Simulation summary

PBEsol predicts that SrCa2S3 [P-3m1, #164] has a bulk modulus K of 58 GPa.
PBEsol predicts that ZrFeRhGa [F-43m, #216] has a bulk modulus K of 198 GPa.
PET-OMat-S (machine-learned potential) gives Ta2NbHfN4 [Pmm2, #25] a bulk modulus K of 307 GPa.
PET-OMat-S (machine-learned potential) predicts that CsInC2S6 [R-3, #148] has a bulk modulus K of 19 GPa.
PET-OMAD-S+D3(BJ) (machine-learned potential) gives HgZn2Te3 [Imm2] a bulk modulus K of 51 GPa.
PBEsol gives Ga3AlSb2As2 [Pmm2, #25] a bulk modulus K of 59 GPa.
PBEsol predicts that BaSrSTe [R3m, #160] has a bulk modulus K of 40 GPa.
PET-MAD-S 1.6 (machine-learned potential) gives WIn2AsO8 [Cmmm, #65] a bulk modulus K of 137 GPa.